r2SCAN run on NTa (P-6m2, hexagonal), cleavage fracture on a (10-10) plane decorated with C_N substitutional defects, WC-type structure, 2.95 C per nm² or 1 per 4 primitive cells of the plane, neutral cell, cut between atomic planes 1.70 Å apart, with N outermost on one side and Ta on the other (remark: r2SCAN probably overstates the clean faces' magnetism; the guest affects this cut only indirectly) finished: traction (at a rigid opening of 0.25 Å) = 45.5 GPa, traction (at a rigid opening of 0.45 Å) = 56.1 GPa, traction (at a rigid opening of 0.52 Å) = 56.8 GPa, traction (at a rigid opening of 0.65 Å) = 55.5 GPa, traction (at a rigid opening of 0.9 Å) = 47.4 GPa, traction (at a rigid opening of 1.4 Å) = 13.9 GPa
r2SCAN run on Al2Cu (I4/mcm, tetragonal), brittle cleavage parallel to the (110) crystallographic plane, C16 structure, cut between atomic planes 1.35 Å apart, with 1 Al per cell outermost on one side and 2 Al per cell on the other finished: traction (at a rigid opening of 1.05 Å) = 13.1 GPa, traction (at a rigid opening of 1.4 Å) = 8.43 GPa, traction (at a rigid opening of 1.9 Å) = 4.30 GPa, traction (at a rigid opening of 2.6 Å) = 2.04 GPa, traction (at a rigid opening of 3.6 Å) = 0.60 GPa
r2SCAN run on Y (P63/mmc, hexagonal), brittle cleavage parallel to the (0001) crystallographic plane, cut between atomic planes 2.85 Å apart (remark: a lower, probably false magnetic state was set aside) finished: traction (at a rigid opening of 1.15 Å) = 8.34 GPa, traction (at a rigid opening of 1.4 Å) = 8.07 GPa, traction (at a rigid opening of 1.9 Å) = 6.72 GPa, traction (at a rigid opening of 2.6 Å) = 4.58 GPa, traction (at a rigid opening of 3.6 Å) = 2.14 GPa
PBEsol run on Co (P63/mmc, hexagonal), cleavage fracture on a (0001) plane decorated with Au_Co substitutional defects, 4.78 Au per nm² or 1 per 4 primitive cells of the plane, neutral cell, cut between atomic planes 1.98 Å apart finished: traction (at a rigid opening of 2.2 Å) = 4.68 GPa
r2SCAN run on IrSi (Pnma, orthorhombic), brittle cleavage parallel to the (101) crystallographic plane, MnP-type structure, axes b < a < c, cut between atomic planes 0.98 Å apart, with Si outermost on both sides finished: traction (at a rigid opening of 1.05 Å) = 25.5 GPa, traction (at a rigid opening of 1.4 Å) = 14.8 GPa, traction (at a rigid opening of 1.9 Å) = 6.62 GPa, traction (at a rigid opening of 2.6 Å) = 2.29 GPa, traction (at a rigid opening of 3.6 Å) = 0.55 GPa
r2SCAN run on AlP (F-43m, cubic), brittle cleavage parallel to the (111) crystallographic plane, cut between atomic planes 2.37 Å apart, with Al outermost on one side and P on the other finished: traction (at a rigid opening of 1.05 Å) = 19.3 GPa, traction (at a rigid opening of 1.4 Å) = 15.7 GPa, traction (at a rigid opening of 1.9 Å) = 8.02 GPa, traction (at a rigid opening of 2.6 Å) = 3.33 GPa, traction (at a rigid opening of 3.6 Å) = 0.67 GPa
r2SCAN run on MoSi2 (I4/mmm), cleavage through a sheet of N on Si sites in the (001) plane, C11b structure, 2.44 N per nm² or 1 per 4 primitive cells of the plane, neutral cell, cut between atomic planes 1.33 Å apart, with Si outermost on both sides finished: traction (at a rigid opening of 0.25 Å) = 22.7 GPa, traction (at a rigid opening of 0.45 Å) = 28.7 GPa, traction (at a rigid opening of 0.57 Å) = 29.5 GPa, traction (at a rigid opening of 0.65 Å) = 29.2 GPa, traction (at a rigid opening of 0.9 Å) = 25.8 GPa, traction (at a rigid opening of 1.4 Å) = 14.7 GPa
r2SCAN run on AlN (P63mc), cleavage through a sheet of Te on N sites in the (10-10) plane, wurtzite structure, 1.62 Te per nm² or 1 per 4 primitive cells of the plane, neutral cell, cut between atomic planes 1.79 Å apart, with Al and N outermost on both sides finished: traction (at a rigid opening of 0.25 Å) = 33.0 GPa, traction (at a rigid opening of 0.45 Å) = 38.0 GPa, traction (at a rigid opening of 0.65 Å) = 35.3 GPa, traction (at a rigid opening of 0.9 Å) = 28.0 GPa, traction (at a rigid opening of 1.4 Å) = 14.1 GPa, traction (at a rigid opening of 2.2 Å) = 3.98 GPa
r2SCAN run on Bi (R-3m), cleavage on the (10-11) plane, A7 structure, cut between atomic planes 2.01 Å apart finished: traction (at a rigid opening of 0.15 Å) = 2.69 GPa, traction (at a rigid opening of 0.3 Å) = 4.64 GPa, traction (at a rigid opening of 0.45 Å) = 5.89 GPa, traction (at a rigid opening of 0.6 Å) = 6.58 GPa, traction (at a rigid opening of 0.8 Å) = 6.81 GPa, traction (at a rigid opening of 1.05 Å) = 6.36 GPa
r2SCAN run on Ru (P63/mmc, hexagonal), cleavage fracture on a (0001) plane decorated with Ta_Ru substitutional defects, 3.95 Ta per nm² or 1 per 4 primitive cells of the plane, neutral cell, cut between atomic planes 2.13 Å apart finished: traction (at a rigid opening of 0.25 Å) = 31.4 GPa, traction (at a rigid opening of 0.45 Å) = 38.4 GPa, traction (at a rigid opening of 0.55 Å) = 39.1 GPa, traction (at a rigid opening of 0.65 Å) = 38.6 GPa, traction (at a rigid opening of 0.9 Å) = 34.3 GPa, traction (at a rigid opening of 1.4 Å) = 22.0 GPa
r2SCAN run on TaSi2 (P6222), cleavage on the (0001) plane, C40 structure, cut between atomic planes 2.19 Å apart, with Ta and Si outermost on both sides finished: traction (at a rigid opening of 0.15 Å) = 22.0 GPa, traction (at a rigid opening of 0.3 Å) = 34.0 GPa, traction (at a rigid opening of 0.45 Å) = 38.8 GPa, traction (at a rigid opening of 0.54 Å) = 39.4 GPa, traction (at a rigid opening of 0.6 Å) = 39.2 GPa, traction (at a rigid opening of 0.8 Å) = 36.3 GPa
r2SCAN run on BaO3Ti (P4mm, tetragonal), brittle cleavage parallel to the (001) crystallographic plane, tetragonal perovskite structure, cut between atomic planes 1.97 Å apart, with O outermost on one side and Ba on the other (remark: in r2SCAN the structure is unstable, or nearly so, even before it's strained) finished: traction (at a rigid opening of 0.15 Å) = 7.18 GPa, traction (at a rigid opening of 0.3 Å) = 11.1 GPa, traction (at a rigid opening of 0.45 Å) = 12.8 GPa, traction (at a rigid opening of 0.6 Å) = 13.3 GPa, traction (at a rigid opening of 0.8 Å) = 12.9 GPa, traction (at a rigid opening of 1.05 Å) = 11.6 GPa